DFT results

V-Ru-Ir compound V<sub>2</sub>RuIr in P2<sub>1</sub>/m, Ir-193 Moessbauer spectrometry by r²SCAN => Mössbauer quadrupole splitting of iridium -1.03 mm/s, principal EFG component V<sub>zz</sub> at the Ir site -6.65 ×10²¹ V/m², quadrupole asymmetry parameter for iridium 0.05
lithium strontium phosphide Li<sub>4</sub>SrP<sub>2</sub> in R-3m, V<sub>Sr</sub> defect, at the chemical potential limit most favorable to the defect by r²SCAN with HSE06 band edges (remark: further charges may be stable) => defect formation energy at the valence band maximum (q = +3) 2.78 eV
a-Sb<sub>23</sub>As<sub>9</sub>Se<sub>68</sub> by r²SCAN+D3 (remark: a learned potential made the glass; the network and its density may be an artifact of the potential) => form. energy -0.097 eV atom⁻¹
Zn<sub>2</sub>GaPN<sub>4</sub> in I-4, Ga<sub>i</sub> defect by HSE06 (remark: further charges may be stable) => charge-state transition level (3+/2+) referenced to the VBM 2.36 eV, charge-state transition level (3+/2+) under the CBM 1.52 eV, charge-state transition level (2+/+) referenced to the VBM 2.40 eV, charge-state transition level (2+/+) under the CBM 1.48 eV, charge-state transition level (+/-) referenced to the VBM 3.33 eV, charge-state transition level (+/-) under the CBM 0.55 eV
Ir-Ga compound IrGa<sub>2</sub> in Cmcm, electrons in the conduction band by r²SCAN + SOC (remark: The undoped crystal's own electrons and holes change the coefficient by 10 μV/K or more up to 10²¹ per cm³ at 300 K, up to 10²¹ at 600 K and up to 10²¹ at 900 K, and the second set's often at heavier doping and lower temperature too. Those values, of which some even have their sign reversed, hang on the overlap, and on giving electrons and holes the same relaxation time. HSE06 gives these bands no gap) => thermopower S with 1e+21 carriers/cm³ at room temperature 2 uV/K
Pm-3m ScRh3(111) on P-3m1 SrMg2Bi2(0001) by r²SCAN+rVV10 with HSE06 band edges (remark: this method failed a lab check: a barrier's change between two metals on one substrate) => p-type Schottky barrier height 0.24 eV
bismuth magnesium fluoride BiMgF<sub>6</sub> in R-3 by r²SCAN => ΔE<sub>hull</sub> 68 meV per atom, cohesive energy 3.93 eV atom⁻¹, formation energy with SOC -2.695 eV atom⁻¹
AuIn4S3 in Pmmn, 197Au Mössbauer spectrum by r²SCAN+rVV10 => Mössbauer quadrupole splitting of gold 2.56 mm/s, principal EFG component V<sub>zz</sub> at the Au site 21.7 ×10²¹ V/m², quadrupole asymmetry parameter for gold 0.85
amorphous Sb25As14Se61 by r²SCAN+rVV10 => mean coordination 2.450
Mg-Cu-Ag-Au compound MgCuAgAu in P4/nmm by r²SCAN => principal EFG component V<sub>zz</sub> at the Au site -10.2 ×10²¹ V/m², quadrupole asymmetry parameter for gold 0.00
BiOF (001)/AlInAs<sub>2</sub> (001) [zincblende (100)] heterojunction by r²SCAN+rVV10 with HSE06 band edges (remark: this method missed its lab check) => conduction-band offset (BiOF minus AlInAs<sub>2</sub>) -0.57 eV
barium magnesium sulfide BaMgS<sub>2</sub> in Pmmn, electrons in the conduction band by r²SCAN + SOC => maximum power factor per unit relaxation time (PF/τ) for Seebeck magnitudes ≥ 100 μV/K at 600 K 9.1 ×10¹⁰ W/(m K² s)